{"formula": "clean Mo(110) vs. amorphous SiO2 with 4.1 OH/nm²", "case": "initial uptake of tris(tert-butoxy)(hydroxy)silane with no inhibitor, precursor pressure of 10 Pa", "xc": "transition-state theory on optB88-vdW//r²SCAN+rVV10 (no better than guessing on published processes)", "remark": "r2SCAN+rVV10 missed its lab check on sticking probabilities; first steps on ideal surfaces, not a film's selectivity; one patch of a glass that a learned potential made; the limits are for a further step that takes 1 s or no time; the slab has a lower form; this approach missed its lab check on selectivity", "lower limit of log10 of the uptake-rate ratio Mo(110)/SiO2 at 250 °C": 0.0, "lower limit of log10 of the uptake-rate ratio Mo(110)/SiO2 at 350 °C": 2.9, "upper limit of the common logarithm of the uptake rate on Mo(110) divided by that on SiO2, 250 °C": 3.9, "upper limit of the common logarithm of the uptake rate on Mo(110) divided by that on SiO2, 350 °C": 4.6}